First-principles data

Q: What does r2SCAN meta-GGA give for ZrMoN in P4/nmm, no. 129 (under 12 GPa) (remark: without LO-TO splitting)?
A: The highest phonon wavenumber at q = 0 (without LO–TO splitting) is 594 cm-1.

Q: What does PBEsol+DMFT give for CrB-type YCo in Cmcm?
A: The largest screened d-shell local moment in the paramagnetic phase is 0.467 μ_B, the largest unscreened (instantaneous) d-shell local moment is 1.474 μ_B and the quasiparticle mass enhancement factor m*/mb is 1.803.

Task: estimate the DFT (PBEsol) result for MgYAuGa in F-43m, no. 216.
Answer: aggregate compressional wave velocity VP 3.892 km s⁻¹, S-wave velocity of the polycrystalline material 1.919 km s⁻¹ and Debye temperature ΘD from the average sound velocity 236.9 K

Task: estimate the PET-OMat-S (machine-learned potential) result for PbCdSnS3 in P3m1.
Answer: modulus of rigidity (Hill average) 20.33 GPa, E_Hill 54.53 GPa, stiffness matrix element C11 80.54 GPa, stiffness matrix element C12 45.23 GPa, stiffness matrix element C13 45.05 GPa and stiffness matrix element C33 83.81 GPa

Task: estimate the DFT (PBEsol) result for TiTaNbMo3 in Cmm2, no. 35.
Answer: bulk elastic modulus 218 GPa

Task: estimate the DFT (PBEsol) result for HfGe5N8 in I-4.
Answer: mean electronic dielectric constant ε∞ 6.259 and directionally averaged long-wavelength refractive index 2.502

Task: estimate the PBEsol+SOC result for NbMoCo6 in P4/mmm.
Answer: net magnetic moment μ 0.46 μ_B/atom

Q: What does DFT (PBEsol) give for La2Co3Ge in R-3m, no. 166 (lattice parameters set to La2Rh3Ge values)?
A: The lowest optical phonon frequency at Γ (imaginary shown as negative) is -49.64 cm-1.

Q: What does HSE06 hybrid DFT give for Y3PdAg2 in P4/mmm (at 1 GPa)?
A: The lowest optical phonon frequency at Γ (imaginary shown as negative) is 57.29 cm-1.

Task: estimate the DFT (PBEsol) result for Y6P3TeS2 in C2/m (+3.38% shear strain between [100] and [010]).
Answer: mean density of states in a window of roughly ±0.4 eV centred on EF 0.332 states/eV per atom, total energy per atom referenced to zero strain 4.805 meV per atom and τ 2.009 GPa

Q: What does rVV10 give for α-As2Se3?
A: The lowest optical phonon frequency at Γ (imaginary shown as negative) is 15.35 cm-1.

Task: estimate the HSE06 hybrid DFT result for MgZnCdHgSe4 in I-4, no. 82.
Answer: V/N 26.9 Å^3/atom

Task: estimate the GW (G0W0@HSE06) result for Ga7AlSe8 in P3m1.
Answer: computed electronic band gap 2.15 eV

Task: estimate the HSE06 hybrid DFT result for La4Pt4Sb3As in Imm2, no. 44.
Answer: formation energy from the elements -1.44 eV per atom

Q: What does DFT (PBEsol) give for BaCuAl6 in P4/mmm, no. 123?
A: The stiffness matrix element C33 is 143.2 GPa, the stiffness matrix element C44 is 46.68 GPa, the Voigt-Reuss-Hill Poisson ratio ν_VRH is 0.231, the aggregate compressional wave velocity VP is 5.802 km s⁻¹, the S-wave velocity of the polycrystalline material is 3.433 km s⁻¹ and the Debye temperature ΘD from the average sound velocity is 417.6 K.

Q: What does HSE06 hybrid DFT give for ScRhCuSi in F-43m, no. 216?
A: The lowest optical phonon frequency at Γ (imaginary shown as negative) is 90.09 cm-1.